DFT results

At the r2SCAN+rVV10 level, Sr on the Bi site (Sr_Bi) in BiSbTe3 (No. 10) (ordered phase of the alloy) shows a distance from the Sr atom to its nearest neighbour, Te (charge -1) of 3.22 Å and a displacement of the Sr atom from the lattice site (charge -1) of 0.04 Å.